Simulation summary

| crystal | case | method | remark | thermochemical threshold energy at 0 K [eV] |
|---|---|---|---|---|
| the gas-phase dissociative electron attachment e⁻ + WO2F → WOF⁻ + O | - | B2GP-PLYP-D3(BJ)//ωB97X-D3(BJ) | not checked against measurements; a ground state's spin is unsure | 5.52 |
| gas-phase dissociative electron attachment e⁻ + disilazane → SiH3NHSiH2 + H⁻ | - | ωB97M-V//ωB97X-D3(BJ) | not checked against measurements | 3.13 |
| gas-phase dissociative ionization e⁻ + GeH3(SMe) → GeH3⁺ + SMe + 2 e⁻ | - | ωB97M-V//ωB97X-D3(BJ) | not checked against measurements | 11.01 |
| the gas-phase ion-pair formation e⁻ + WOCl4(OMe2) → WCl4(OMe2)⁺ + O⁻ + e⁻ | - | ωB97M-V//ωB97X-D3(BJ) | not checked against measurements | 11.82 |
| gas-phase electron-impact dissociative ionization e + SnCl₂(NH₂) → SnCl₂⁺ + NH₂ + 2e | - | B2GP-PLYP-D3(BJ)//ωB97X-D3(BJ) | not checked against measurements | 11.15 |
| dissociative electron attachment to gas-phase IrBr producing Ir⁻ and Br | - | PBE0-D3(BJ)//ωB97X-D3(BJ) | not checked against measurements | 1.62 |
| gas-phase dissociative electron attachment e⁻ + Hf(OMe)4(NCMe) → Hf(OMe)3(NCMe) + OCH3⁻ | NCMe: acetonitrile | B2GP-PLYP-D3(BJ)//ωB97X-D3(BJ) | not checked against measurements | 2.88 |
| electron-impact fragmentation of CH₂FCH₂F gas into the cation CH₂FCHF⁺ and the atomic anion H⁻ | parent molecule: 1,2-difluoroethane | B2GP-PLYP-D3(BJ)//ωB97X-D3(BJ) | not checked against measurements | 12.12 |